- KCeZnTe3 (Cmcm): hybrid DFT (HSE06) theoretical Eg 2.2 eV
- Ni2PtUO8 (Cmmm): r2SCAN+U worst-axis resistivity scaling figure of merit ρ0 × λ 80.5 ×10⁻¹⁶ Ω m², spin polarization of the current 100 %
- cubic InGa3 (Fm-3m): DFT (r2SCAN) mean In Bader volume 22.0 Å3, mean Ga Bader volume 19.8 Å3
- hexagonal La3CoAlS7 (P6_3): DFT (r2SCAN) separation of the two highest valence bands in the VBM spin channel 0.00 eV